First-principles data

We ran r²SCAN on Mg3La5N7 (space group P63/mmc, #194) and found that its net magnetization is 0.00 μB/atom.
When Zr7S8 (space group Fm-3m, #225) is calculated with r²SCAN, the net magnetization is 0.00 μB/atom.
When Ru4CaB4 (space group P42/n, #86) is calculated with GGA-PBEsol, the net magnetization is 0.00 μB/atom.
We ran r²SCAN on Pd6Ni2Fe3Si2 (space group I-43m, #217) and found that its net magnetization is 0.86 μB/atom.